{"compound": "B4Ba7S13", "space_group": "C2/c, #15", "method": "r2SCAN+rVV10", "net magnetic moment μ [μB per atom]": 0.00}